Calculated properties

r²SCAN gives orthorhombic Sr$_{2}$Ni$_{2}$Cu in Immm a V/N of 21.0 Å³/atom.
r²SCAN predicts that rhombohedral Hf$_{3}$Ru$_{4}$In in R$\bar{3}$m has a V/N of 16.7 Å³/atom.
r²SCAN gives monoclinic La$_{3}$Ni$_{2}$Si$_{4}$ in C2/m a V/N of 21.0 Å³/atom.
r²SCAN gives orthorhombic BaCu$_{2}$Zn in Pmmn a V/N of 22.4 Å³/atom.
r²SCAN predicts that cubic SrNiP in P2$_{1}$3 has a V/N of 19.5 Å³/atom.
r²SCAN predicts that tetragonal BaPd$_{2}$Zn$_{2}$ in I4/mmm has a V/N of 20.9 Å³/atom.
r²SCAN gives tetragonal Ti$_{5}$Ni$_{4}$Ir in P4/mmm a V/N of 13.8 Å³/atom.
r²SCAN predicts that tetragonal RhCu$_{4}$Zn$_{5}$ in P4/mmm has a V/N of 12.6 Å³/atom.